With rev-vdW-DF2, we obtain for the surface reaction Ti(CH₃)Cl₃(ads) + H(ads) → Ti(CH₃)Cl₂(ads) + HCl(ads) on Si-terminated C49 TiSi₂(021) (a < c < b setting) (remark: this method puts whole depositions too far uphill; an adsorbed state has a lower form, perhaps behind a barrier; the surface itself rearranges) a reaction energy with each species adsorbed separately of 0.19 eV.
Calculations on the recoil ejection of Cu from the surface of initially bare Cu(100), then modified (added Cl: 1.0 per nm²) (kick along the outward normal to the Cu atom, which has 8 Cu-Cu and 1 Cu-Cl bonds to the surface and lies 1.67 Å below the highest atom, 1.01 nm² cell at 0 K, one trajectory after a recoil of 5.337 eV) with r2SCAN molecular dynamics yield a m(Cu) within the atomic spheres at t = 14.33 fs of 0.00 Bohr magnetons, a m(Cu) within the atomic spheres at t = 26.5 fs of 0.00 Bohr magnetons, a m(Cu) within the atomic spheres at t = 42.7 fs of 0.00 Bohr magnetons, a m(Cu) within the atomic spheres at t = 60.83 fs of 0.00 Bohr magnetons, a m(Cu) within the atomic spheres at t = 82.05 fs of 0.00 Bohr magnetons and a m(Cu) within the atomic spheres at t = 107.79 fs of 0.18 Bohr magnetons.
With ωB97M-V//r2SCAN+rVV10, we obtain for the reaction OH* + phenol → OPh* + H2O (surface group's replacement) on hydroxylated wurtzite ZnO(0001) with 5.6×10¹⁴ cm⁻² bridging OH groups (1.08 nm² surface cell) (remark: not checked against measurements; no saddle was found; the barrier from the intact adsorbed state is unknown; the polar slab has an unscreened field; the product isn't quite the equation's) an overall kinetic barrier for reaction and desorption (largest cumulative climb between any state and a later one) of 1.35 eV.
Calculations on Ge on Y's site next to N on O's site in cubic Y2O3 (Ia-3) (charge +3, C1 symmetry, local vibrational mode: the highest of 2, mainly a stretch of O-N) with r2SCAN (remark: its lab check passed, but had no case like this) yield a Δω_harm (¹⁴N → ¹⁵N at the defect N) of -18.6 1/cm and a change in harmonic vibrational frequency on ¹⁸O labelling of one ¹⁶O lying 1.37 Å from the N of the defect of -29.0 1/cm.
Calculations on H-passivated 4H-SiC(000-1), one H on each outermost C, after 6.1 H per nm² have been taken up (0.98 nm² surface cell) with HSE06//r2SCAN+rVV10 (remark: a rebuilt layer, which a real surface needn't reach; on the hexagonally stacked one of this polytype's two terraces; r2SCAN+rVV10 missed its lab check on level shifts) yield a highest occupied energy level in the top half of the slab with respect to vacuum of -4.89 eV and a LUMO energy of the top half of the slab with respect to the vacuum level of -1.39 eV.
Calculations on an Al atom (in CH3AlCl; bonded to C and Cl, and to 2 O of the surface) of reacted AlMe2Cl (split into CH3AlCl (on O) and C2H6 (with CH3 from the slab, with no bond to the surface)) on α-cristobalite SiO2(101) with 4.9 OCH3 per nm² (coverage 0.61 per nm²) with r2SCAN ΔSCF on r2SCAN+rVV10 geometries (remark: not checked against measurements; other products may be lower) yield a ΔBE(Al 2p3/2) vs. Al bonded to 2 C and Cl in AlMe2Cl(g) of -1.71 eV, an initial-state Al 2p3/2 CLS vs. Al bonded to 2 C and Cl in gas-phase AlMe2Cl of -0.90 eV and a final-state part of the Al 2p3/2 binding-energy shift vs. Al bonded to 2 C and Cl in gas-phase AlMe2Cl of -0.81 eV.
Calculations on a Ta atom (in C12H29N3Ta; bonded to 3 N, and to 3 O of the surface) of the adsorbed product of the step O-H* + Ta(NtBu)(NEt2)3 → O-Ta(NtBu)(NEt2)2* + HNEt2 on hydroxylated (001) face of monoclinic-phase HfO₂ bearing 7.6 bridging OH groups per square nanometer (surface coverage 0.95 nm⁻²) with r2SCAN on r2SCAN+rVV10 geometries (remark: the product may have lower forms) yield a Bader atomic charge q(Ta) in the electronic ground state of 2.55 e, a Bader atomic charge q(Ta) in the core-hole final state, hole charge counted of 2.36 e and an extra electrons in the adsorbate's Bader volumes with the core hole relative to the ground state (overestimate of charge transfer) of 0.30.
With HSE06, we obtain for interstitial H near the interface of Al2O3 on cation-terminated In0.5Ga0.5As(001) (0.1 Å into the amorphous Al2O3 from interface 1, the upper cation-terminated (001) face of In0.5Ga0.5As against Al2O3, bonded to 1 O at charge +1, bonded to 1 O at charge -1, Fermi level at the VBM of In0.5Ga0.5As, against H2 molecules) (remark: one site in one model; not checked against measurements) a formation energy for a defect charge of +1 of -0.67 eV.
With RPBE//rev-vdW-DF2, we obtain for adsorbed HCOOH splitting into adsorbed HCO and OH on Rh(211) predosed with 1.7 (EtCp) per nm² (surface cell area 1.78 nm²) (remark: not checked against measurements) a reaction energy with each species adsorbed separately of -0.54 eV.
Calculations on a Zn atom (bonded to 5 O; to 4 O without the defect; 3.95 Å from the defect) at an O vacancy holding two H (charge 0; as two H on metals; the missing O was bonded to 1 In and 3 Zn; nearest metals In at 2.0 Å, Zn at 2.1 Å, Zn at 2.1 Å, Zn at 2.3 Å and In at 3.3 Å) in amorphous In-Zn oxide (In:Zn = 1:3) with r2SCAN (remark: such values missed their lab check; a learned potential made the glass) yield a QCC C_Q for Zn-67 of -21.7 MHz and a ηQ of 0.74.
With dielectric-dependent r2SCAN hybrid on r2SCAN geometries, we obtain for Y on Al's site at the perfect basal screw dislocation in AlN (P63mc) (Burgers vector 1/3⟨11-20⟩, line along ⟨11-20⟩, core structure: shuffle set, in the middle of a six-membered ring, one defect per 12.4 Å of line) (remark: the same calculation in r2SCAN missed its lab check in Si) a binding energy to the dislocation in charge state 0 (positive = attractive) of 2.17 eV.
With HSE06 ΔSCF on r2SCAN geometries, we obtain for an O atom (neighbours Ga at 1.81 Å (which has 4 O), Ga at 1.86 Å (4 O), In at 2.21 Å (4 O); 2.58 Å from the defect) at an O vacancy holding two H (charge 0; as two H on metals; the missing O was bonded to 1 In, 1 Ga and 1 Zn; nearest metals Zn at 1.8 Å, Ga at 2.1 Å, In at 2.6 Å, Ga at 3.1 Å and Ga at 3.2 Å) in amorphous 1:2:1 indium-gallium-zinc oxide (remark: not checked against measurements; a learned potential made the glass) a core-electron binding energy shift ΔCEBE of O 1s from the O mean in the defect-free film of 0.09 eV.
Calculations on the elementary step AlH(dmap)(ads) → AlH(ads) + dmap(ads) on NiAl(100) with Al termination (dmap: 1-dimethylamino-2-propoxide) with r2SCAN+rVV10//rev-vdW-DF2 (remark: the same calculation in rev-vdW-DF2 missed its lab check) yield a forward activation barrier from the adsorbed reactant of 1.56 eV.
With PBEsol on HSE06 geometries, we obtain for Zn on Al's site next to a vacancy of O in alpha-Al2O3 (R-3c) (charge +2, spin 1/2, about C1 symmetry, nucleus: O with 3 Al at 1.84 to 2.03 Å and 1 Zn at 2.01 Å, 2.55 Å from the atom with the most spin) a ¹⁷O isotropic hyperfine coupling constant of -18.1 MHz, an anisotropic ¹⁷O hyperfine coupling constant b (A∥ = a + 2b) of -23.0 MHz and an integrated spin magnetization in the atom's Voronoi volume of 0.141 electrons.
With RPBE//rev-vdW-DF2, we obtain for CoH(PF₃)₄(ads) on CoSi₂(110) with Co/Si termination (remark: the same calculation in rev-vdW-DF2 missed its lab check) a ΔE_ads (negative for stable adsorption) of 0.27 eV and a formation energy taking Co(s), HF(g), PH₃(g) and H₂(g) as the reference states of -5.22 eV.
With r2SCAN, we obtain for an H on metal at interstitial H (charge -1) in amorphous 2:1:1 indium-gallium-zinc oxide (remark: such values missed their lab check, which had only other elements; a learned potential made the glass; some sites aren't minima in HSE06; some sites include a lasting rearrangement of the glass; most sites probably have a lower form) an average absolute value of C_Q(²H) across 32 sites of 0.059 MHz, a ²H quadrupole coupling e²qQ/h (C_Q), smallest magnitude among 32 sites of 0.030 MHz, a largest absolute ²H quadrupole coupling constant C_Q among 32 sites of 0.083 MHz, a 1σ spread in the magnitude of C_Q(²H) across 32 sites of 0.015 MHz, a mean ²H abs(C_Q), 4 sites bonded to 1 In of 0.056 MHz and a mean ²H abs(C_Q), 7 sites bonded to 2 In of 0.061 MHz.